tetragonal AgInMg$_2$Se$_4$(101) surface [I$\bar{4}$2m, #121], top layer half a plane of Ag, then Se, from the bulk band edges; r2SCAN+rVV10; EA: 4.34 eV
cubic GaIn$_3$P$_4$(210) surface [P$\bar{4}$3m, #215], top layer half a plane of InGa, then P, from the bulk band edges; DFT-r2SCAN; EA: 3.97 eV
orthorhombic S$_3$Zr(170) surface [Cmcm, #63], top layer S, then S, Zr, S, S, S, S, Zr, S and Zr, from the bulk band edges; DFT-HSE06; EA: 4.53 eV
rhombohedral C$_2$CaO$_6$Zn(0001) surface [R$\bar{3}$, #148], top layer half a plane of Zn, then CO$_3$, from the bulk band edges; DFT-HSE06; EA: 1.35 eV
monoclinic ClCo$_2$H$_3$O$_3$(100) surface [C2/m, #12], top layer Cl, then OH, from the bulk band edges; r2SCAN+U; EA: 2.96 eV
monoclinic Ca$_2$MnO$_8$Ta$_2$(001) surface [C2/c, #15], top layer half a plane of O, then 2 O, O, Ca$_2$MnTa$_2$, O, 2 O, 2 O and 2 O, from the bulk band edges; DFT-HSE06; EA: 2.08 eV
orthorhombic MgP$_2$Si(110) surface [Pna2$_1$, #33], top layer MgP, then Mg, from the bulk band edges; DFT-r2SCAN; EA: 3.30 eV
huntite (C$_4$CaMg$_3$O$_{12}$), (01$\bar{1}$2) slab, top layer half a plane of O, then MgC, half a plane of O and O, from the bulk band edges; DFT-r2SCAN; EA: 0.97 eV
monoclinic CoCrO$_6$Y$_2$(11$\bar{3}$) surface [P2$_1$/c, #14], top layer 3 O, then O, from the bulk band edges; DFT-HSE06; EA: 3.55 eV
tetragonal HNdO(111) surface [P4/nmm, #129], top layer Nd, then Nd$_2$H$_4$O$_4$, from the bulk band edges; DFT-r2SCAN (remark: 4f levels left out); EA: 1.72 eV
rhombohedral BCl$_{20}$Cs$_3$Zr$_7$(10$\bar{1}$1) surface [R$\bar{3}$c, #167], top layer Cl (out of ZrCl$_3$), then 2 Cl (out of ZrCl$_4$), ZrCl (out of ZrCl$_3$), Cl, Zr, Cl, 2 Cl and Zr, from the bulk band edges; DFT-HSE06; EA: 3.36 eV
BiF3 [Pnma], (011) surface, ending in F over Bi, from the bulk band edges; DFT-r2SCAN; EA: 2.30 eV
monoclinic Al$_2$Ca$_3$P$_4$(110) surface [C2/c, #15], top layer AlP, then Ca, from the bulk band edges; DFT-HSE06; EA: 2.38 eV
Nd₃CuSnS₇(112̄0) [P6₃], top layer half a layer of Cu₂Sn₂S₂, then 2 S, from the bulk band edges; DFT-r2SCAN (remark: 4f levels left out); EA: 3.67 eV
monoclinic CaF$_5$W(11$\bar{1}$) surface [C2/c, #15], top layer half a plane of W, then 2 F, from the bulk band edges; r2SCAN+U; EA: 2.20 eV
monoclinic Cu$_2$Se$_3$SiTeZn(110) surface [Cm, #8], top layer half a plane of Zn, then Te, from the bulk band edges; DFT-r2SCAN; EA: 3.77 eV
AgCuHgSiS4 [I-4], (112) surface, ending in S over 2 S, from the bulk band edges; DFT-HSE06; EA: 4.89 eV
cubic Cd$_3$MgSe$_4$(110) surface [P$\bar{4}$3m, #215], top layer MgCdSe$_2$, then Cd$_2$Se$_2$, from the bulk band edges; r2SCAN+rVV10; EA: 4.57 eV
trigonal Ge$_2$La$_6$S$_{14}$Zn(11$\bar{2}$0) surface [P3, #143], top layer La, then LaS, from the bulk band edges; DFT-r2SCAN; EA: 2.19 eV
β-CrPO4 [Cmcm], (001) surface, ending in half a plane of Cr over O, from the bulk band edges; DFT-HSE06; EA: 2.77 eV
LaMoO4 [Cmcm], (110) surface, ending in 2 O over Mo, from the bulk band edges; DFT-HSE06; EA: 3.42 eV
YRhO3 [Pnma], (100) surface, ending in 2 O over Y, from the bulk band edges; DFT-HSE06; EA: 3.04 eV
perovskite CrO$_3$Y(100) surface, top layer 2 O, then Y, from the bulk band edges; r2SCAN+U; EA: 2.58 eV
triclinic C$_9$H$_7$BrCuN$_3$O$_2$(111) surface [P$\bar{1}$, #2], top layer OH$_2$ (out of C$_4$O$_2$H$_4$), then C$_4$OH$_2$ (out of C$_4$O$_2$H$_4$) and CuC$_4$N$_2$H, from the bulk band edges; r2SCAN+rVV10; EA: 3.34 eV
chalcopyrite BCuSe$_2$(101) surface, top layer Se, then B, from the bulk band edges; DFT-r2SCAN; EA: 3.46 eV
triclinic Cu$_4$Mo$_5$O$_{17}$(100) surface [P$\bar{1}$, #2], top layer half a plane of O, then O, half a plane of O and O, from the bulk band edges; DFT-r2SCAN; EA: 4.96 eV
rhombohedral PbSnTe$_2$(10$\bar{1}$4) surface [R3m, #160], top layer Sn, then Te, from the bulk band edges; DFT-HSE06; EA: 3.65 eV
orthorhombic Ca$_3$MgTe$_4$(241) surface [Cmmm, #65], top layer Ca$_2$Te$_2$ (out of Ca$_3$MgTe$_4$), then Ca$_3$MgTe$_4$, from the bulk band edges; DFT-HSE06; EA: 2.49 eV
monoclinic MnSb$_2$Te$_4$(001) surface [C2/m, #12], top layer Te, then Sb, Te and Mn, from the bulk band edges; r2SCAN+rVV10; EA: 4.06 eV
orthorhombic BaCuS$_2$ScSe(100) surface [Cmcm, #63], top layer BaCuS2ScSe, then BaCuS2ScSe, from the bulk band edges; DFT-r2SCAN; EA: 2.95 eV
MnGeO4 [Cmmm], (100) surface, ending in O over MnGeO2, from the bulk band edges; DFT-HSE06; EA: 6.90 eV
trigonal Ga$_3$O$_{14}$Si$_2$Sr$_3$Ta(10$\bar{1}$0) surface [P321, #150], top layer O, then Sr, from the bulk band edges; DFT-HSE06; EA: 2.24 eV